Calculated properties

O vacancy with added NH near the interface of amorphous HfO$_{2}$ on amorphous In$_{2}$O$_{3}$, z = 1.3 Å into amorphous In$_{2}$O$_{3}$, with z = 0 at interface 1; DFT (r2SCAN) (remark: one site in one model; the glass itself may hold the carrier; the passivant doesn't stay bonded at the defect; the defect moves or rebonds away from this site; includes a wider rearrangement of the stack; an unsure charge correction; its depth differs with its charge; the same calculation in HSE06 missed its lab check); transition level above valence band of amorphous In2O3 (+6/+5): 0.96 eV